Simulation summary

## Y3Ir3Si (space group C2/m)
r2SCAN results
ε′(633 nm): -1.2
imaginary relative permittivity (2nk) at 633 nm: 24

## MgRu$_6$As$_4$ (space group P$\bar{6}$m2, no. 187)
r2SCAN results
L* value: 76
CIELAB a*: 3
CIELAB b* (+ yellow, − blue): 7
chroma (C*$_{ab}$): 7

## Ba$_2$Sb$_2$O$_5$ (space group Pnma, no. 62)
r2SCAN results
energy above the convex hull: 0.0 meV/atom
E$_{coh}$ per atom: 4.87 eV/atom
volumetric mass density: 5.28 g/cm³
ΔH$_f$ (incl. SOC): -2.270 eV/atom

## C$_{20}$H$_{12}$F$_4$N$_2$ (space group P2$_1$/c, no. 14)
r2SCAN+rVV10 results
electric field gradient V$_{zz}$ at N: -8.90 ×10²¹ V/m²
η$_Q$(N): 0.10
size of the N NMR quadrupolar coupling C$_Q$: 4.40 MHz
highest pure quadrupole resonance frequency of nitrogen: 3.41 MHz

## NaC3O3 (space group Fddd)
r2SCAN results
CBM effective mass: 2.40 mₑ

## Rb3Y2SbTe6 (space group C2/m), 121Sb Mössbauer spectrum
r2SCAN+rVV10 results
Sb isomer shift δ (vs. InSb): -7.15 mm/s
quadrupole coupling eQV_zz at the Sb site: 1.37 mm/s
electric field gradient V$_{zz}$ at Sb: -3.13 ×10²¹ V/m²
η$_Q$(Sb): 0.01

## CsEuI3 (space group P4/mbm)
r2SCAN+rVV10 results
energy above the convex hull: 23 meV/atom
E$_{coh}$ per atom: 3.34 eV/atom
volumetric mass density: 4.59 g/cm³
ΔH$_f$ (incl. SOC): -1.814 eV/atom

## Ba$_3$Sr$_3$AuZn$_2$ (space group Imm2, no. 44)
r2SCAN results
electric field gradient V$_{zz}$ at Zn: 1.68 ×10²¹ V/m²
η$_Q$(Zn): 0.85
size of the Zn NMR quadrupolar coupling C$_Q$: 4.96 MHz
highest pure quadrupole resonance frequency of zinc: 1.34 MHz